Task: estimate the SOGGA result for neutral arsenic on the antimony site (site 3 of 5) in In2Al6As3Sb5 in #160 (48-atom cell, from the pure elements) (remark: doubtful: it includes the strain energy of another functional's geometry).
Answer: defect formation enthalpy ΔH_f -0.45 eV

Task: estimate the MS1 result for a neutral vacancy on the mercury sublattice (site 3 of 3) in CdHg3Zn3Te7 in #160 (42-atom cell, from the pure elements) (remark: doubtful: it includes the strain energy of another functional's geometry).
Answer: defect formation enthalpy ΔH_f 1.66 eV

Q: What does LDA give for neutral sulfur on the selenium site (site 3 of 3) in Nb2SSe3 in #187 (36-atom cell, from the pure elements) (remark: doubtful: it includes the strain energy of another functional's geometry)?
A: The defect formation enthalpy ΔH_f is -0.61 eV.

Task: estimate the GGA-PBEsol result for a neutral O interstitial in Pb4SeTe3 in Pmmm (32-atom cell, from the pure elements).
Answer: defect formation enthalpy ΔH_f -0.60 eV

Task: estimate the MACE-MPA-0 (machine-learned potential) result for a neutral vacancy on the palladium sublattice in Ca2PdH4 in #139 (35-atom cell, from the pure elements).
Answer: defect formation enthalpy ΔH_f 1.60 eV

Task: estimate the r²SCAN result for a neutral vacancy on the palladium sublattice in Pt3Pd2Zn4 in #164 (36-atom cell, from the pure elements).
Answer: defect formation enthalpy ΔH_f 1.15 eV

Task: estimate the SevenNet-l3i5 (machine-learned potential) result for a neutral Te-on-Ge antisite in SnGe3Te4 in R3m (32-atom cell, from the pure elements).
Answer: defect formation enthalpy ΔH_f 0.51 eV

Q: What does r²SCAN give for a neutral vacancy on the cobalt sublattice in Fe2CoSnN in #123 (30-atom cell, from the pure elements)?
A: The defect formation enthalpy ΔH_f is -0.47 eV.

Q: What does PET-OMat-S (machine-learned potential) give for a neutral vacancy on the gallium sublattice in Sc3NiGa3Si2 in #157 (27-atom cell, from the pure elements)?
A: The defect formation enthalpy ΔH_f is 1.36 eV.

Q: What does r²SCAN give for a neutral O vacancy (next to 2 Cd, 2 Mg and 2 Zn) in Mg6CdZnO8 in Cmmm (32-atom cell, from the pure elements)?
A: The defect formation enthalpy ΔH_f is 4.25 eV.

Q: What does rev-vdW-DF2 give for a neutral Ir-on-Pt antisite (next to 8 Al and 4 Ir) in IrPt2Al3 in I4/mmm (24-atom cell, from the pure elements) (remark: doubtful: it includes the strain energy of another functional's geometry)?
A: The defect formation enthalpy ΔH_f is 0.14 eV.

Q: What does GGA-PBEsol give for a neutral vacancy on the magnesium sublattice (site 1 of 5) in Mg14InBi in #123 (32-atom cell, from the pure elements)?
A: The defect formation enthalpy ΔH_f is 0.73 eV.

Q: What does optB88-vdW give for a neutral Ni vacancy (16-fold site) in MgNi3 in P-4m2 (24-atom cell, Mg-rich) (remark: doubtful: it includes the strain energy of another functional's geometry)?
A: The defect formation enthalpy ΔH_f is 0.75 eV.

Q: What does GGA-PBEsol give for a neutral vacancy on the niobium sublattice (site 2 of 3) in Nb7Pt in #166 (32-atom cell, Pt-rich)?
A: The defect formation enthalpy ΔH_f is 2.51 eV.

Task: estimate the SevenNet-l3i5 (machine-learned potential) result for a neutral vacancy on the magnesium sublattice (9-fold site) in Mg4Ga2N in #141 (28-atom cell, from the pure elements).
Answer: defect formation enthalpy ΔH_f 0.94 eV

Q: What does MACE-MPA-0 (machine-learned potential) give for a neutral Ti vacancy in anatase TiO2 in I41/amd (30-atom cell, O-rich)?
A: The defect formation enthalpy ΔH_f is 4.50 eV.